We ran rev-vdW-DF2 on the reaction Ni(CO)3* → Ni(CO)2* + CO* on Al-terminated NiAl(100) and found that its length of the breaking Ni-C bond in the transition state is 2.12 Å, its ν‡ (magnitude of the imaginary frequency, fixed slab) is 88 1/cm, its total net Bader charge of the adsorbed species in the TS geometry is -1.77 e and its zero-point energy contribution to the forward activation barrier is -0.01 eV.

We ran DD-RSH-CAM on an Ag interstitial in tetragonal perovskite BaTiO3 (remark: the perfect host is probably unstable at 0 K; a lower state may be missing; this method missed its lab check on levels) and found that its zero-phonon line for hole capture in charge state +1 is 2.34 eV, its relaxation energy E_rel (hole capture, initial charge +1) is 1.07 eV, its mean phonon energy of the q → q + 1 hole-capture transition with q = +1 is 61 meV, its lower bound to the Huang-Rhys S factor for hole capture at a centre in charge state +1 is 17.5, its classical barrier for nonradiative hole capture in charge state +1 is 0.38 eV and its photoluminescence peak energy for radiative recombination of a valence-band hole with the defect in charge state +1 is 1.28 eV.

We ran r2SCAN+rVV10 on w-BeO:Mg with Mg at 41.7% of cation sites (unstressed, one Be28Mg20O48 SQS, +P to −P along the lowest unconstrained path located, 48 f.u. switched) (remark: the saddle is unconfirmed) and found that its transition-state volume per cation is 17.76 Å^3, its transition-state c/a ratio is 1.596 and its theoretical band gap (at the transition state) is 5.0 eV.

We ran harmonic transition-state theory on optB88-vdW//rev-vdW-DF2 on SiHCl3* ⟶ SiHCl2* + Cl* on a 9.0 nm⁻² Cl-precovered, Si-terminated CoSi2(111) surface (A = 1.12 nm²) (remark: the same calculation in rev-vdW-DF2 missed its lab check on clean surfaces' barriers; the surface itself rearranges; the layer rearranges into a higher form than its reference, and a lower one may exist; the barrier may be too high, as the path starts above the reactants' lowest state; the saddle has no imaginary mode on a rigid slab; may include a further rebuilding of the surface; the saddle is mainly another motion than the bond's breaking) and found that its log₁₀(k_−1/s⁻¹), reverse step, per site with θ = 1 for each reacting adsorbate, T = 300 °C is -3.9.

When gaseous GeMe3(NSi2H6) (name: (disilylamino)trimethylgermane) is calculated with G0W0@ωB97X-D3(BJ)//ωB97X-D3(BJ), the BE of occupied level 13 (levels counted from the highest, degeneracies grouped) is 17.6 eV and the BE of occupied level 14 (levels counted from the highest, degeneracies grouped) is 18.2 eV.

When 2H-MoS2 (P63/mmc) with Sb on 2.08% of the S sites (7.7×10²⁰ cm⁻³) (bulk layered crystal, periodic array of neutral dopants, at the undoped r2SCAN+rVV10 lattice, no spin-orbit coupling) is calculated with LAK on r2SCAN+rVV10 geometries (remark: the same calculation in HSE06 missed its lab check), the theoretical bandgap shift of the undoped host with the same number of holes and a uniform compensating background is 0.005 eV, the optical effective mass for the same hole doping modelled by a uniform neutralising background instead of dopants is 0.855 m_0 and the unscreened free-carrier plasma energy of the dopant-free host under p-type jellium doping to the same carrier concentration is 1.11 eV.

When a Cl interstitial in rhombohedral LaAlO3 (at the chemical-potential limit giving the lowest formation energy, Δμ(Cl) = -1.27 eV (elemental reference)) is calculated with r2SCAN with HSE06 band edges (remark: a lower state may be missing; not converged with the cell's size; the guest may have taken a host atom's site; not checked against measurements), the defect formation energy of the -1 charge state for EF at the valence band edge is 11.22 eV.

We ran r2SCAN meta-GGA on a Se-for-N substitution in hexagonal InN and found that its r_min(Se–In), charge state q = +1 is 2.53 Å and its off-center displacement of Se (charge state +1) is 0.07 Å.

When a Br atom (bonded to Si, and to Ir of the surface; one of 3 alike) of intact adsorbed SiBr4 on bare (111)-oriented iridium surface (coverage = 0.98/nm2) is calculated with PBEsol ΔSCF on r2SCAN+rVV10 geometries (remark: its lab check passed, but had no case like this; at best metastable, as a reacted form is lower), the BE(Br 3d5/2) relative to the Fermi edge with single-line experimental calibration is 68.78 eV.

We ran r2SCAN meta-GGA on interstitially incorporated Mo in amorphous ZrSiO4 (for q = +1, averaged over cells with only the lowest-energy site of each counted) (remark: a learned potential made the glass) and found that its Bader charge of Mo is 1.16 e and its net spin moment is 3 μ_B.

When an O atom (neighbours Ga at 1.90 Å (which has 5 O), Zn at 2.05 Å (4 O), Zn at 2.06 Å (4 O), In at 2.16 Å (7 O)) in amorphous In-Ga-Zn oxide (In:Ga:Zn = 4:1:1) (defect-free, quenched sample 6) is calculated with r2SCAN ΔSCF (remark: not checked against measurements; a learned potential made the glass), the O 1s core-level shift (CLS) from the mean O binding energy in the pristine film is -0.04 eV.

When a neutral Bi atom on As's site in clean GaAs(111)A-(2×2) surface (surface supercell of 1.66 nm²) is calculated with r2SCAN+rVV10, the mean length of the Bi atom's bonds to the host (in the second atomic layer (a fourfold site)) is 2.72 Å, the mean length of the Bi atom's bonds to the host (in the second atomic layer (a threefold site)) is 2.98 Å, the ⟨d(Bi–host)⟩, layer 4 is 2.67 Å and the mean bond length ⟨d(Bi–host)⟩ for Bi at a site in the 6th atomic layer is 2.64 Å.

When the metal atom (of those within 4 Å) whose 1s level changes most at interstitial H (charge +1) in a-InGaZnO (In:Ga:Zn = 1:1:2) is calculated with r2SCAN meta-GGA (remark: such values missed their lab check; a learned potential made the glass; some sites include a lasting rearrangement of the glass), the mean abs(C_Q) of ⁶⁷Zn for 17 sites with Zn as that atom is 23.0 MHz, the lowest absolute value of C_Q(⁶⁷Zn) across 17 Zn-occupied sites is 12.6 MHz, the max abs(C_Q) of ⁶⁷Zn over 17 sites where the atom is Zn is 50.0 MHz, the 1σ spread in the magnitude of C_Q(⁶⁷Zn) across 17 Zn sites is 9.2 MHz, the mean absolute ⁷¹Ga NQCC (C_Q) across 11 sites where that atom is Ga is 17.1 MHz and the minimum magnitude of C_Q(⁷¹Ga) over 11 such Ga sites is 6.9 MHz.

When Hf_B in free-standing monolayer h-BN is calculated with rev-vdW-DF2 (remark: depends on the cell's size; not checked against measurements), the neutral formation energy E_f⁰ (hcp Hf, α-B references) is 4.00 eV.

When the reaction AlCl3* → AlCl2* + Cl* on Al-terminated γ-TiAl(110) precovered with 17.5 Al per nm² (A = 1.37 nm²) is calculated with rev-vdW-DF2 (remark: this method missed its lab check on clean surfaces' barriers), the reaction barrier measured from the adsorbed reactant is 0.22 eV, the transition-state energy relative to the gas-phase reactant is -1.28 eV and the change in apparent activation energy relative to the clean surface, both measured from the gas phase is 0.51 eV.

We ran DD-r2SCAN on Cl on C's site next to a vacancy of Si in 4H-SiC (space group P63mc) (on the hexagonal site of Si and the quasi-cubic site of C, net spin 1 μB at charge +2 and 2 μB at charge +1) (remark: the spin is unsure; may be a broken-symmetry spin state; such values missed their lab check) and found that its emission bandwidth at 0 K for electron capture by a center of charge +2 is 0.31 eV and its emission bandwidth at 0 K for hole capture by a center of charge +1 is 0.38 eV.

We ran rev-vdW-DF2 on SiCl4(ads) → SiCl3(ads) + Cl(ads) on RhSi(011) (MnP structure, b < a < c), Si termination, Si precoverage 12.6 nm⁻² (A = 1.58 nm²) (remark: the search may have missed a lower arrangement of the layer; the saddle is mainly another motion than the bond's breaking) and found that its length of the breaking Si-Cl bond in the transition state is 2.18 Å, its ν‡ (magnitude of the imaginary frequency, fixed slab) is 32 1/cm, its total net Bader charge of the adsorbed species in the TS geometry is -0.47 e and its zero-point energy contribution to the forward activation barrier is -0.03 eV.

We ran r2SCAN on r2SCAN+rVV10 geometries on the reaction Si-O + CH3OH → Si-OCH3 + H-O of one molecule with one Si-O bond in Si22C22O33H66 supercell representing low-k OSG (SiCOH) with one terminal methyl per Si (one bond selected for low E_product, r = 1.63 Å, θ(Si–O–Si) = 128°, nearest neighbors of attacked Si: 4 O, of leaving O: 2 Si) (remark: barely checked against measurements; the glass is a bond-switching model; probably about 0.2 eV too low, to judge by coupled cluster on molecules) and found that its energy of the transition state with respect to the separated reactants (free molecule and glass) is 2.00 eV and its E_act with respect to the molecule's most favorable state next to the bond is 1.75 eV.

We ran r2SCAN with HSE06 band edges + a polaron self-interaction correction on a Li-for-Sr substitution in Aurivillius-phase SrBi2Ta2O9 (space group Cmc21) (remark: a charge may not be stable; the host's gap is unsure; the carriers probably lie mostly on the host's atoms; this method missed its lab check) and found that its E(0/1-) - E_VBM is 0.84 eV and its E_CBM - E(0/1-) is 2.93 eV.

When an O vacancy near an interface of the Hf0.5Zr0.5O2/SiO2/Si(001) stack (0.2 Å into the Si from interface 4, the lower (001) face of Si against SiO2, at a site bonded to 2 Si) is calculated with r2SCAN meta-GGA (remark: one site in one model; the same calculation in HSE06 missed its lab check), the U_eff = E(q+1) + E(q−1) − 2E(q) at q = -1 is -1.23 eV.

When wurtzite ZnO with Mn on 4.17% of the cation sites (stress-free, one quasi-random Zn46Mn2O48 cell) is calculated with r2SCAN+rVV10, the effective coordination number of Zn is 4.0, the average length of bonds to Zn is 1.967 Å, the effective coordination number of Mn is 4.0, the average length of bonds to Mn is 2.030 Å, the effective coordination number of O is 4.0 and the average length of bonds to O is 1.969 Å.

We ran HSE06 hybrid DFT on Mn on Ga's site next to interstitial Li in wurtzite GaN (space group P63mc) (charge 0, spin 5/2, about Cs symmetry, nucleus: Ga with 4 N at 1.92 to 1.96 Å, 3.18 Å from the atom with the most spin, mean of 2 alike) (remark: the isotropic part lacks core polarization) and found that its ⁶⁹Ga isotropic hyperfine coupling is 7.09 MHz and its Ga-69 dipolar hyperfine constant A_dip (A∥ = A_iso + 2A_dip) is 0.53 MHz.

We ran r2SCAN meta-GGA on an O atom (bonded to 2 In, 1 Ga and 1 Zn; 3.41 Å from the defect) at interstitial H (charge -1; as H on metal; nearest metals In at 1.8 Å, In at 1.9 Å, In at 3.1 Å, In at 3.3 Å and Ga at 3.4 Å) in a-InGaZnO (In:Ga:Zn = 3:1:1) (remark: such values missed their lab check; a learned potential made the glass; usually not the lowest form at this charge) and found that its C_Q (e²qQ/h) of ¹⁷O is -2.18 MHz and its asymmetry parameter η of the electric field gradient tensor is 0.85.

We ran r2SCAN+rVV10 on an orthorhombic (Pca2_1) Hf0.5Zr0.5O2(111) ferroelectric capacitor with Ru(0001) electrodes at zero bias (6 cation planes thick, ordered alloy, hcp Ru strained to fit the film, abrupt single-domain model, polarization counted from cubic fluorite, with Mg in place of all the outermost cations and 1 O removed for each outermost cation at its top interface, polarized away from the top interface, at the interface that the polarization points toward) (remark: not checked against measurements) and found that its areal density of contacts between hafnium in the film and ruthenium in the electrode is 13.3 per nm², its closest Hf(film)···Ru(electrode) contact is 3.01 Å and its mean contact distance d(Hf_film–Ru_electrode) is 3.33 Å.

We ran r2SCAN ΔSCF on Au on Si's site next to Ga on Si's site in diamond cubic Si (space group Fd-3m) (charge -2, atom: Ga with 3 Si at 2.38 to 2.39 Å and 1 Au at 2.61 Å, part of the defect) (remark: such values missed their lab check, which had only other elements; one k-point can split like atoms by about 0.3 eV; less sure, as charge may have moved towards the hole) and found that its Ga 2p core-level binding energy shift relative to substitutional Ga on the Si site in charge state -1 is 0.27 eV and its final-state component of the Ga 2p CLS (vs. Ga_Si with q = -1) is 0.06 eV.

When a complex of an Al-for-Sn substitution and an Al-for-Sn substitution in tetragonal rutile SnO2 (charge 0, spin 1, about C1 symmetry, nucleus: Sn with 6 O at 2.06 to 2.10 Å, 3.54 Å from the atom with the most spin) is calculated with HSE06 hybrid DFT (remark: the isotropic part lacks core polarization), the principal ¹¹⁹Sn hyperfine coupling constant of smallest magnitude is 14.0 MHz, the intermediate-magnitude principal value of the ¹¹⁹Sn hyperfine tensor is 15.0 MHz and the A(¹¹⁹Sn) principal value (largest in magnitude) is 15.6 MHz.

We ran RPBE on Au self-diffusion along the Σ9 (114)[1-10] symmetric tilt grain boundary in fcc Au (remark: the same calculation in r2SCAN missed its lab check) and found that its Arrhenius activation energy for diffusion along [1-10], including any point-defect formation term is 0.44 eV and its Arrhenius activation energy for diffusion along [22-1], including any point-defect formation term is 0.59 eV.

When the band of the rock of CH3 bonded to N (mixed with the antisymmetric N-C stretch of CH3 bonded to N; the 3rd highest in wavenumber of 3 such; 2 modes per cell) at the reacting site after the step SiMe3(NMe2) → SiMe3* + NMe2* on Ru(0001) with a (2×2) O adlayer at quarter-monolayer coverage in hcp hollows (simulation cell of 1.0 nm²) is calculated with r2SCAN+rVV10 (remark: such values missed their lab check in r2SCAN+rVV10; the product may have lower forms), the lowest harmonic frequency in the band is 1029 1/cm and the ω_harm (highest mode of the band) is 1063 1/cm.

We ran RPBE//rev-vdW-DF2 on SiCl on the Si-terminated (110) surface of Mo3Si precovered with 11.8 O/nm² (A = 1.35 nm²) (remark: the same calculation in rev-vdW-DF2 missed its lab check on clean surfaces; the surface itself rearranges; the layer rearranges into a higher form than its reference, and a lower one may exist; an adsorbed state may be short-lived; the layer has a lower arrangement that the search missed; the clean surface was searched harder than the layer) and found that its change in E_ads with respect to the pristine surface (positive = less strongly bound) is 0.99 eV.

We ran r2SCAN meta-GGA on an In atom (with a share of the trapped electrons; neighbours O at 2.16, 2.17, 2.24, 2.26 and 2.57 Å; nearest metal In at 2.80 Å; 1.91 Å from the defect) at an O vacancy with one H 2.3 Å away (charge -1; as H on metal; the missing O was bonded to 3 In and 1 Ga; the metals nearest to the vacant site are In at 1.9 Å, In at 1.9 Å, Ga at 2.1 Å, In at 2.6 Å and Ga at 3.6 Å) in amorphous InGaZnO4 (remark: not checked against measurements; a learned potential made the glass; it may ionize in a larger cell; metals trap two of the electrons, and in HSE06 such forms are almost never as stable as charge +1; without the cell's charged background, about 0.2 eV higher per unit of positive charge; with the core hole its sign may differ) and found that its initial-state chemical shift of the In 1s binding energy from its mean in the defect-free film is -0.02 eV and its initial-state chemical shift of the In 1s XPS binding energy from the same atom's defect-free value is 0.40 eV.

When Mg on Si's site in TiSi2 (space group Cmcm) (the lowest of the inequivalent sites) is calculated with r2SCAN meta-GGA (remark: not checked against measurements), the dissolution energy of Mg with elemental bulk Mg and Si as reference states is 0.73 eV.

We ran r2SCAN+rVV10 on WF6 adsorbed on hydroxylated MgO(111), with 13.1 bridging OH per nm² (molecular adsorption, coverage 1.09 nm⁻²) (remark: not checked against measurements; at best metastable, as a reacted form is lower in r2SCAN+rVV10; a bond of the surface opens) and found that its adsorption energy (negative if bound) is -1.89 eV.